Computed values

At the HSE12s level, Ta4Nb3C7 (tantalum niobium carbide) (space group R-3m) shows a DOS within ~0.4 eV of EF of 0.271 states/eV per atom.
At the r2SCAN level, the neutral Ru vacancy (VRu) (site 1 of 2) in TiRu3O8 (titanium ruthenium oxide) (space group P2/m) (calculated in a cell of 48 atoms) shows a DOS within ~0.4 eV of EF of 0.513 states/eV per atom.
At the HSE06 level, Ta substituting for Y in BaY2S3 (space group P-3m1) (1 in 8) shows a DOS within ~0.4 eV of EF of 0.317 states/eV per atom.
At the WC level, a Sb atom occupying a Si lattice site (SbSi) in triiron silicide (space group Fm-3m) (1/8 substitution) shows a DOS within ~0.4 eV of EF of 0.899 states/eV per atom, a spin polarization near the Fermi level of 18.32 %, a total spin moment ms of the cell of 37.56 μ_B and a maximum atom-resolved spin moment of 2.450 μ_B.
At the r2SCAN+D3(BJ) level, a Cl atom occupying a Te lattice site (ClTe) in 1T-silicon ditelluride (space group P-3m1) (1/18 substitution) shows a DOS within ~0.4 eV of EF of 0.326 states/eV per atom.
According to r2SCAN, V (space group Im-3m) has a DOS within ~0.4 eV of EF of 1.606 states/eV per atom.
At the r2SCAN+rVV10 level, FeGaGe (iron gallium germanide) (space group Fddd) shows a DOS within ~0.4 eV of EF of 0.416 states/eV per atom, a spin polarization near the Fermi level of -14.94 % and a maximum atom-resolved spin moment of 1.738 μ_B.
According to PBEsol, Au substituting for Rh in Nb2Ir9Rh (space group P4/mmm) (1 in 4) has a DOS within ~0.4 eV of EF of 0.759 states/eV per atom.